magnesium-doped Hf$_{0.5}$Zr$_{0.5}$O$_2$, monoclinic P21/c polymorph, 3.12% cation-site substitution, 1.56% of O sites vacant as compensation, clamped to the polar phase's (001) plane at -1% biaxial strain, in its own lowest orientation, one quasi-random Zr16Hf15MgO63 cell by r2SCAN+rVV10 (remark: not checked against measurements) -> shortest edge length of the pseudo-cubic unit cell 4.988 Å, intermediate pseudocubic lattice constant 5.189 Å, largest of the three pseudocubic cell lengths 5.308 Å
bare, unpassivated (110) NiAl, N atom (bonded to H and 2 C, and to Al of the surface) of intact adsorbed HNMe2, coverage 1.08 per nm² by r2SCAN+rVV10 -> r(N-H) 1.02 Å, r(N-C) 1.48 Å, length of the N-Al bond to the substrate 2.11 Å, height above the topmost non-hydrogen atom of the adsorbate-free surface 2.4 Å
interstitial hydrogen in amorphous indium gallium zinc oxide (In:Ga:Zn = 1:4:1), 174-atom sample no. 5, Fermi level at the conduction band minimum, against ½H2 by HSE06 hybrid DFT (remark: a learned potential made the glass; not checked against measurements) -> formation energy of the most favorable site in the +1 charge state -0.93 eV, most-stable-site formation energy (charge -1, only hydridic H counted at -1) 0.37 eV
gas-phase reaction CF$_2$Br⁻ → CFBr + F⁻ by ωB97M-V//ωB97X-D3(BJ) (remark: not checked against measurements) -> dissociation energy (T = 0 K) 2.98 eV
polar orthorhombic (Pca21) HfO2 with La on 12.5% of the cation sites, Ti on 6.25% of the cation sites and compensating vacancies on 3.12% of the O sites, stress-free, one quasi-random Hf26La4Ti2O62 cell, single domain, axis 1 the long one and 3 along the polarization as counted from fluorite by DFT-LDA (remark: not checked against measurements; the polar phase is strongly distorted; uncertain, as one strain is very soft) -> piezoelectric charge constant d31 5.1 pm/V, piezoelectric charge constant d32 -5.6 pm/V, piezoelectric charge constant d15 3.7 pm/V, piezoelectric charge constant d24 8.6 pm/V
third transition state in the aqueous oxidation of the Ge-Si bond of Ge(OH)2F-SiH3 (a cluster model of SiGe) by HO2⁻, 3 further explicit waters, etchant at 1 mol/L, multistep oxidation; at this point: Ge-Si breaks by ωB97M-V/SMD//B3LYP-D4 -> WBI of the Ge–Si bond to the leaving group 0.63, IAO charge on the central Ge atom 1.14 e, leaving-silicon IAO charge 0.71 e
magnesium-doped HfO$_2$ in the polar Pca2_1 phase, Mg on 3.12% of cation sites with compensating V_O on 1.56% of O sites, (001) film at +1% biaxial strain, one quasi-random Hf31MgO63 cell by r2SCAN+rVV10 (remark: not checked against measurements) -> theoretical energy band gap (counting any defect levels) 4.17 eV
amorphous In-Ga-O with In:Ga = 1:2, In atom (bonded to 5 O; to 6 O without the defect; 2.30 Å from the defect) at an O vacancy (charge 0; the missing O was bonded to 2 In and 2 Ga; nearest metals Ga at 1.5 Å, In at 1.9 Å, In at 2.3 Å, Ga at 2.5 Å and Ga at 3.4 Å) by HSE06 on r2SCAN geometries (remark: such values missed their lab check, which had only other elements; a learned potential made the glass) -> ¹¹⁵In quadrupole coupling C_Q (eQV_zz/h) 294 MHz